ordered Ga0.875Al0.125As (space group F-43m), platinum interstitial (Pt(i)), atomically ordered alloy by DFT-HSE06 => closest platinum–gallium distance, charge state 0 2.42 Å